Computed values

Compound & Symmetry & System & Method & Remark & Result \\
\hline
Bi3La4SbY4 & I4mm & - & SevenNet-l3i5 (machine-learned potential) & - & transverse sound velocity vt of the polycrystalline aggregate 1.360 km s⁻¹; Debye temperature from elastic wave velocities 143.9 K \\
AlCrMn8Ta2 & P3m1 & neutral tantalum vacancy (V_Ta) (next to 3 Al, 12 Mn and 1 Ta), 36-atom host supercell & r2SCAN & doubtful & average displacement of first-nearest-neighbor atoms away from the defect site 0.026 angstrom; maximum atomic displacement in the host lattice 0.077 angstrom \\
Al3As5B2(11-20) surface & R3m & 3.7 Å slab & HSE06 & - & mean nearest-neighbour (NN) spacing 2.161 angstrom; film thickness t from the outermost nuclear positions 2.732 angstrom; closest atom–atom distance 1.972 angstrom \\
2H-niobium disulphide & - & gold dopant on a niobium site (Au_Nb), 1/8 substitution & r2SCAN+D3(BJ) & - & ΔE_sub 4.50 eV \\
Mo8Ta3(100) surface & C2/m & 11.3 Å slab & SG4 & - & WF 3.61 eV \\
AlAuSe2 & I-42d & - & SCAN & - & hole conductivity effective mass (directional harmonic mean) 0.212 m_e \\
GeZr2 & - & thin (101)-oriented layer, approximately 10 Å thick, with Fe on the outermost Ge sites & r2SCAN & - & WF 3.71 eV \\
O6ScTaTi(100) surface & P4_2nm & 4.7 Å slab & PBEsol & - & electron affinity χ 4.48 eV \\
Sr2MgSb2 & Cmc21 & - & revTPSS & - & electron band mass 0.29 m_e \\
Ag3LaMg3Y2 & Amm2 & - & BEEF-vdW & - & enthalpy of formation -0.25 eV per atom \\
CuO3Y(100) surface & Pnma & 12.4 Å slab & HSE12 & - & calculated VBM–CBM gap 2.16 eV \\
Al3Pt2Sr2(001) surface & C2/m & 19.4 Å slab & HISS & - & calculated VBM–CBM gap 0.00 eV \\
MnPt2Zn8(010) surface & Immm & 3.5 Å slab & r2SCAN+rVV10 & not the ground state & magnetic moment 0.41 Bohr magnetons per atom \\
SmOBr & P4/nmm & - & r2SCAN & - & magnetic moment 1.67 Bohr magnetons per atom \\
BaCuSr2(11-20) surface & R-3m & 8.7 Å slab & r2SCAN & - & DOS within ~0.2 eV of EF 1.343 states/eV per atom \\
B3Nb2VZr & Cm & - & r2SCAN-L & - & enthalpy of formation -0.41 eV per atom \\